Simulation summary

Task: estimate the r²SCAN+rVV10 result for Sr$_{3}$SbBr$_{3}$ (space group Pm$\bar{3}$m, no. 221).
Answer: mass density 3.98 g/cm3, E$_{hull}$ (compound itself excluded from the hull) 17 meV/atom and cohesive energy per atom 3.89 eV/atom

Q: What does r2SCAN give for Sc$_{3}$Si$_{5}$ (space group P$\bar{6}$2m, no. 189)?
A: The mass density is 3.42 g/cm3, the E$_{hull}$ (compound itself excluded from the hull) is 26 meV/atom, the cohesive energy per atom is 5.05 eV/atom and the density of states at the Fermi level is 0.40 per eV per atom.